First-principles data

crystal; case; functional; remark; In 3d core-level binding energy shift relative to the In average in the defect-free film [eV]
InGaZnO4 in a low-density amorphous state at 4.75 g/cm³; "In atom (with a share of the trapped electrons; neighbours O at 2.16, 2.34 and 2.46 Å; nearest metal Zn at 2.99 Å; 2.49 Å from the defect) at interstitial H (charge -1; as a hydroxyl; nearest metals Ga at 2.4 Å, In at 2.5 Å, In at 2.6 Å, In at 2.8 Å and Ga at 3.0 Å)"; r2SCAN ΔSCF; "not checked against measurements; a learned potential made the glass; it may ionize in a larger cell; metals trap two of the electrons, and in HSE06 such forms are almost never as stable as charge +1; without the cell's charged background, about 0.2 eV higher per unit of positive charge"; -0.99